DFT results

SevenNet-l3i5 (machine-learned potential) gives tetragonal BaCdBiF (space group P4/nmm) a bulk modulus B_0 of 50 GPa.
GFN1-xTB (tight binding) predicts that hexagonal WTiS4 (space group P-6m2) (remark: doubtful: it relaxed to a cell whose proportions differ from the given one's by over 8%) has a bulk modulus B_0 of 60 GPa.
HSE06 predicts that orthorhombic CrRu3 (space group Pmmn) has a bulk modulus B_0 of 341 GPa.
PBEsol predicts that orthorhombic Cs2YbBrCl3 (space group Cmme) has a bulk modulus B_0 of 20 GPa.